- Co4IrNiAl2 (space group Cmmm): r²SCAN-L DOS within ~0.2 eV of E_F 1.148 states/eV per atom, near-E_F spin polarization -36.98 %, max. atomic spin moment m_s 1.092 μB
- FeInPb (space group Ima2): PBEsol+DMFT highest long-lived on-site d-electron moment in the paramagnetic (PM) phase 1.836 μB, largest instantaneous d-shell magnetic moment 2.333 μB, quasi-particle mass in units of the bare band mass 4.457
- La2Cu2AlInGa4 (space group Pmm2), lattice parameters set to La2Au2AlInGa4 values: HISS+SOC DOS within ~0.2 eV of E_F 0.234 states/eV per atom
- Cu4Al (space group P213), +3% (001) biaxial strain: LAK DOS within ~0.4 eV of E_F 0.261 states/eV per atom
- SnPtS4 (space group P-4m2), +2% uniaxial strain along [001]: r²SCAN E_strain 1.566 meV per atom, uniaxial stress σ (positive in tension) 1.196 GPa
- Ca2PdIrIn (space group Pmmm): PET-OMat-S (machine-learned potential) relative energy vs. the Pmmn ordering with 0% heteroatomic pairs -2.195 meV per atom
- AuAl3In2Se8 (space group P-4): r²SCAN mean atomic volume 26.3 Å³ per atom
- VCuAl (space group P4/nmm), -1.5% (100) biaxial strain: WC DOS within ~0.2 eV of E_F 0.566 states/eV per atom
- Cs2UO2Cl4 (dicesium uranyl tetrachloride) (space group C2/m), +3% (010) biaxial strain: r²SCAN E_strain 4.080 meV per atom, ⟨σ_∥⟩ (tension positive) 0.708 GPa
- Na2H2Te (space group C2/c): sX-LDA (remark: doubtful) orientationally averaged effective hole mass (harmonic average) 1.288 mₑ
- Mn4HgGaC2 (space group P-6m2), in the ferromagnetic phase: GGA-PBEsol lattice constant a 2.916 Å, unit-cell edge length c 12.53 Å, density 9.250 g/cm³, average nearest-neighbor distance 2.145 Å
- alpha-carbon tetrafluoride: B3LYP calculated band gap 11.87 eV